First-principles data

| Compound | Functional | Remark | Ea relative to separately adsorbed reactants [eV] |
|---|---|---|---|
| CH3C(C)C(CH2)(CH3)O* + O* → CH3C(C)C(CH)(CH3)O* + OH* step on the (0001) surface of Ru | r2SCAN+rVV10//rev-vdW-DF2 | the same calculation in rev-vdW-DF2 missed its lab check | 1.75 |
| the reaction N(CH3)2* + CH3OH* → HN(CH3)2* + CH3O* on Mo(321) | r2SCAN+rVV10//rev-vdW-DF2 | the same calculation in rev-vdW-DF2 missed its lab check | 0.57 |